DFT results

orthorhombic Ta2TiNbO8 (Imm2) | PBE | density of states within about 0.4 eV of the Fermi level: 0.492 states/eV per atom | spin polarisation near the Fermi level: 24.33 %